Task: estimate the r²SCAN result for rhombohedral Re6P13 in #148.
Answer: K_0 185 GPa

Task: estimate the r2SCAN+U result for orthorhombic BaSr2FeO5 in #71.
Answer: K_0 108 GPa

Q: What does r2SCAN+rVV10 give for triclinic C20H16Cl2N2O4Zn2 in #2?
A: The K_0 is 21 GPa.

Q: What does r²SCAN give for TaMoIr2 in P4/mmm?
A: The K_0 is 313 GPa.

Task: estimate the r²SCAN result for tetragonal Fe4Rh3 in #139.
Answer: K_0 204 GPa

Q: What does r²SCAN give for Y2Ni12Si7 in P-6?
A: The K_0 is 178 GPa.

Q: What does r2SCAN+U give for tetragonal ZnV2O4 in #88?
A: The K_0 is 188 GPa.

Q: What does r²SCAN give for tetragonal LaY3Mg4 in #123?
A: The K_0 is 40 GPa.

Task: estimate the r²SCAN result for Cu2ScGaO4 in P-3m1.
Answer: K_0 158 GPa

Task: estimate the r²SCAN result for monoclinic Ba2Cu3O6 in #10.
Answer: K_0 80 GPa

Task: estimate the r2SCAN+rVV10 result for La4YTe5 in I4/mmm.
Answer: K_0 62 GPa

Task: estimate the r²SCAN result for tetragonal ZrFe2SiP in #107.
Answer: K_0 143 GPa

Task: estimate the r²SCAN result for cubic PtGa8O8 in #225.
Answer: K_0 171 GPa

Task: estimate the r²SCAN result for orthorhombic Sc5Cr2C7 in #65.
Answer: K_0 154 GPa

Task: estimate the r²SCAN result for AgGaSiS4 in I-4.
Answer: K_0 44 GPa

Task: estimate the r²SCAN result for monoclinic Fe6NiGe in #12.
Answer: K_0 164 GPa